DFT results

[DFT-PBE] ZnSiO3 (R32), neutral O vacancy (2-fold site), 40-atom cell: average outward relaxation of the first-neighbor shell around the defect = 0.192 Å, largest displacement magnitude among host-lattice atoms = 0.396 Å
[DFT-r2SCAN] cubic ordered Zr0.75Ti0.25C (Pm-3m), neutral missing C atom (v_C) (next to 6 Zr), 32-atom cell: average outward relaxation of the first-neighbor shell around the defect = 0.065 Å, largest displacement magnitude among host-lattice atoms = 0.065 Å
[PBE+D3(BJ)] MgSnO2 (P21/m), neutral O vacancy (next to 4 Sn), 32-atom cell: average outward relaxation of the first-neighbor shell around the defect = -0.086 Å, largest displacement magnitude among host-lattice atoms = 0.174 Å
[PBE+D3(BJ)] trigonal TiSnS3Te (P3m1), neutral missing Ti atom (v_Ti), 24-atom cell: average outward relaxation of the first-neighbor shell around the defect = -0.051 Å, largest displacement magnitude among host-lattice atoms = 0.341 Å
[DFT-PBEsol] trigonal Sr3Nb2TiO9 (P-3m1), neutral missing Nb atom (v_Nb), 30-atom cell: average outward relaxation of the first-neighbor shell around the defect = 0.106 Å, largest displacement magnitude among host-lattice atoms = 0.356 Å
[DFT-PBEsol] orthorhombic NbV3O8 (Cmmm), neutral missing vanadium atom (Va_V) (site 1 of 2), 24-atom cell: average outward relaxation of the first-neighbor shell around the defect = 0.151 Å, largest displacement magnitude among host-lattice atoms = 0.217 Å
[DFT-PBEsol] orthorhombic MoB4 (Immm), neutral missing Mo atom (v_Mo), 25-atom cell: average outward relaxation of the first-neighbor shell around the defect = -0.053 Å, largest displacement magnitude among host-lattice atoms = 0.080 Å
[DFT-PBE] MgZn2S2Se (P3m1), neutral Se-on-S antisite (next to 3 Mg and 1 Zn), 24-atom cell: average outward relaxation of the first-neighbor shell around the defect = 0.082 Å, largest displacement magnitude among host-lattice atoms = 0.087 Å
[DFT-PBE] HgZnTe2 (P-4m2), neutral Te vacancy, 32-atom cell: average outward relaxation of the first-neighbor shell around the defect = -0.099 Å, largest displacement magnitude among host-lattice atoms = 0.892 Å
[DFT-PBE] monoclinic NbW2Mo (C2/m), neutral missing W atom (v_W), 32-atom cell: average outward relaxation of the first-neighbor shell around the defect = -0.033 Å, largest displacement magnitude among host-lattice atoms = 0.072 Å
[PBE+D3(BJ)] trigonal ordered GaSe0.5S0.5 (P3m1), neutral missing Se atom (v_Se) (site 1 of 4), 48-atom cell: average outward relaxation of the first-neighbor shell around the defect = -0.372 Å, largest displacement magnitude among host-lattice atoms = 0.377 Å
[DFT-PBE] ScAlN2 (P-4m2), neutral Sc vacancy, 32-atom cell: average outward relaxation of the first-neighbor shell around the defect = 0.178 Å, largest displacement magnitude among host-lattice atoms = 0.235 Å
[DFT-PBE] WMoN2 (P3m1), neutral N vacancy (site 1 of 4), 32-atom cell: average outward relaxation of the first-neighbor shell around the defect = -0.027 Å, largest displacement magnitude among host-lattice atoms = 0.033 Å
[PBE+D3(BJ)] hexagonal NbWS4 (P-6m2), neutral missing W atom (v_W), 24-atom cell: average outward relaxation of the first-neighbor shell around the defect = 0.038 Å, largest displacement magnitude among host-lattice atoms = 0.084 Å
[DFT-PBE] rhombohedral Zr3O (R-3c), neutral missing Zr atom (v_Zr), 32-atom cell: average outward relaxation of the first-neighbor shell around the defect = 0.056 Å, largest displacement magnitude among host-lattice atoms = 0.080 Å
[PBE+D3(BJ)] laitakarite (Bi4Se3), neutral missing Bi atom (v_Bi) (next to 6 Se), 28-atom cell: average outward relaxation of the first-neighbor shell around the defect = 0.059 Å, largest displacement magnitude among host-lattice atoms = 0.309 Å
[DFT-PBE] tetragonal ordered ZnS0.5Se0.5 (P-4m2), neutral missing S atom (v_S), 32-atom cell: average outward relaxation of the first-neighbor shell around the defect = -0.045 Å, largest displacement magnitude among host-lattice atoms = 0.647 Å
[DFT-PBE] hexagonal Au3Ag5 (P-6m2), neutral missing Ag atom (v_Ag) (site 1 of 3), 24-atom cell: average outward relaxation of the first-neighbor shell around the defect = -0.036 Å, largest displacement magnitude among host-lattice atoms = 0.041 Å
[DFT-PBEsol] tetragonal CuInSn2P4 (I-4), neutral missing In atom (v_In), 32-atom cell: average outward relaxation of the first-neighbor shell around the defect = -0.296 Å, largest displacement magnitude among host-lattice atoms = 0.303 Å
[DFT-r2SCAN] trigonal In2GaSb3 (P3m1), neutral missing In atom (v_In) (site 1 of 2), 24-atom cell: average outward relaxation of the first-neighbor shell around the defect = -0.337 Å, largest displacement magnitude among host-lattice atoms = 0.396 Å
[DFT-PBEsol] tetragonal LaYCu2Sb4 (P4mm), neutral missing La atom (v_La), 32-atom cell: average outward relaxation of the first-neighbor shell around the defect = -0.061 Å, largest displacement magnitude among host-lattice atoms = 0.175 Å
[DFT-PBEsol] monoclinic Li2CdSiO4 (C2/m), neutral missing O atom (v_O) (5-fold site), under -2.4% of biaxial strain in the (001) plane (on the ordered crystal's own axes), 24-atom cell: average outward relaxation of the first-neighbor shell around the defect = 0.083 Å, largest displacement magnitude among host-lattice atoms = 0.795 Å
[DFT (LDA)] orthorhombic Ag3Cu3Sn2 (Pmm2), neutral missing Sn atom (v_Sn) (site 1 of 2), under -0.75% of biaxial strain in the (100) plane (on the ordered crystal's own axes), 32-atom cell: average outward relaxation of the first-neighbor shell around the defect = -0.041 Å, largest displacement magnitude among host-lattice atoms = 0.352 Å
[DFT-PBEsol] trigonal TiMoN2 (P3m1), neutral missing Mo atom (v_Mo) (site 1 of 2), 32-atom cell: average outward relaxation of the first-neighbor shell around the defect = 0.080 Å, largest displacement magnitude among host-lattice atoms = 0.254 Å
[DFT-PBE] tetragonal Pt5ZnP (P4/mmm), neutral antisite Zn on the Pt sublattice (Zn_Pt) (12-fold site), 28-atom cell: average outward relaxation of the first-neighbor shell around the defect = -0.017 Å, largest displacement magnitude among host-lattice atoms = 0.069 Å
[DFT-PBEsol] rhombohedral ordered Sc0.8In0.2N (R-3m), neutral missing N atom (v_N) (site 3 of 3), 30-atom cell: average outward relaxation of the first-neighbor shell around the defect = 0.094 Å, largest displacement magnitude among host-lattice atoms = 0.096 Å
[DFT-PBEsol] trigonal MnFeNi (P3m1), neutral missing Ni atom (v_Ni), 27-atom cell (remark: doubtful): average outward relaxation of the first-neighbor shell around the defect = -0.014 Å, largest displacement magnitude among host-lattice atoms = 0.034 Å
[DFT-PBEsol] tetragonal TaSTe (I-4m2), neutral missing Ta atom (v_Ta), 24-atom cell: average outward relaxation of the first-neighbor shell around the defect = -0.012 Å, largest displacement magnitude among host-lattice atoms = 0.541 Å
[DFT-PBE] InGa3O6 (Cm), neutral O vacancy (site 5 of 6), 30-atom cell: average outward relaxation of the first-neighbor shell around the defect = -0.036 Å, largest displacement magnitude among host-lattice atoms = 0.368 Å
[DFT-PBEsol] monoclinic GaAl2Sb3 (Cm), neutral missing Al atom (v_Al) (site 1 of 3), 36-atom cell: average outward relaxation of the first-neighbor shell around the defect = -0.320 Å, largest displacement magnitude among host-lattice atoms = 0.414 Å
[DFT-PBE] orthorhombic NbRu3O8 (Cmmm), neutral missing Ru atom (v_Ru) (site 1 of 2), 24-atom cell: average outward relaxation of the first-neighbor shell around the defect = 0.172 Å, largest displacement magnitude among host-lattice atoms = 0.300 Å
[DFT-PBEsol] Hf7ZrC4N4 (Fmm2), neutral C vacancy (site 1 of 2), 32-atom cell: average outward relaxation of the first-neighbor shell around the defect = 0.075 Å, largest displacement magnitude among host-lattice atoms = 0.088 Å